Simulation summary

ZnAl4 [R-3m] by r²SCAN -> volume 15.7 Å³ per atom
NaLu2CuSe4 [R3m] by r2SCAN+rVV10 -> magnetic moment 0.00 μB per atom